First-principles data

| formula | space group | case | theory | remark | result |
|---|---|---|---|---|---|
| Ag4In | R-3m | (10-11) facet, 10.3 Å thin film | PBEsol | - | surface energy per unit area 0.73 J m⁻² |
| CuZn7Zr8 | Fd-3m | dopants far apart | r2SCAN+SOC | doubtful | pair interaction energy (negative = attractive) 0.085 eV |
| AgBO4Zn2 | I-42m | - | PBEsol | - | C13 139.6 GPa; C33 164.8 GPa; C44 54.34 GPa; VRH Poisson's ratio 0.373; longitudinal sound velocity vl (polycrystalline) 5.963 km/s; shear sound speed (polycrystalline) 2.686 km/s |
| La6IrCo | R-3 | (10-10) surface, 5.9 Å film | r2SCAN | - | WF 2.58 eV |